crystal & symmetry & method & DOS within ~0.2 eV of EF [states/eV per atom] & average band velocity magnitude at EF [10⁵ m/s] \\
\hline
PtGe2 & Fm-3m & optB88-vdW & 0.457 & 7.278 \\